Computed values

We ran r2SCAN on Ca2Ge3 (P4/mbm) and found that its net magnetization is 0.0 μ_B/atom.

When LiTiTe2 (P-3m1, no. 164) is calculated with HSE06, the theoretical minimum vertical gap between the valence and conduction bands is 0.80 eV.

When SrSn4Ta4O15 (P-3m1, no. 164) is calculated with r2SCAN, the ΔH_f is -2.5 eV/atom.

When TlTaSe2 (P63/mmc) (wavelength: 633, thickness: 200) is calculated with PBEsol, the lowest of the three principal plasma energies is 2.94 eV, the plasma frequency anisotropy ω_p,mid/ω_p,max along the principal axes is 1, the reflectance at 633 nm is 34 %, the localised surface plasmon Q factor (−ε_1/ε_2) for 633 nm light is 0.00, the CIE L* is 63 and the CIELAB red–green component is 1.

When NbSe2Br2 (C2/m) is calculated with an optimally tuned hybrid with spin-orbit coupling, the theoretical energy band gap is 1.7 eV.

When Co3InSnS2 (R-3m, no. 166) is calculated with r2SCAN+rVV10, the theoretical energy band gap is 0.2 eV.

We ran r2SCAN+rVV10 on Zr2SiAs3 (P-4m2, no. 115) and found that its total solar absorptance of a smooth, flat surface is 48 %, its localised surface plasmon Q factor (−ε_1/ε_2) for 633 nm light is 0.00 and its reflectance at 633 nm is 49 %.

When HgSnF6 (R-3, no. 148) is calculated with r2SCAN, the atomic volume is 15 A^3/atom.